DSH predicts that scandium orthoaluminate perovskite has a calculated widest DOS gap near the Fermi level EF of 8.230 eV and a calculated electronic gap between occupied and empty levels of 8.230 eV.

r2SCAN+rVV10 gives the neutral selenium vacancy (V_Se) (site 1 of 3) in TaW₃S₂Se₆ [Pmm2, No. 25] (24-atom cell) an average DOS within approximately ±0.4 eV of the Fermi level of 0.356 states/eV per atom.

PBEsol gives the (100) surface of SrPd2P4 [I4/mmm] (13.8 Å film) an average DOS within approximately ±0.2 eV of the Fermi level of 0.133 states/eV per atom.

r2SCAN predicts that ordered PbS₀.₂₅Se₀.₇₅(010) [C2/m, No. 12] (8.6 Å film) has a valence band maximum below the vacuum level of 4.8 eV.

TASK predicts that BaScP [P4/nmm, No. 129] has an average DOS within approximately ±0.2 eV of the Fermi level of 0.546 states/eV per atom.

HISS gives Mg₄Au₅Al(101) [P4/mmm, No. 123] (12.7 Å film) (remark: doubtful: it includes the strain energy of another functional's geometry) a surface energy γ of 1.2 J m⁻².

r2SCAN predicts that NiAl₄(110) [I4/mmm, No. 139] (7.8 Å film) has a surface energy γ of 1.4 J m⁻².

PBEsol+D3(BJ) gives Al₃B₂P₄As(010) [Cm, No. 8] (7.1 Å film) a calculated min. direct gap of 0.976 eV.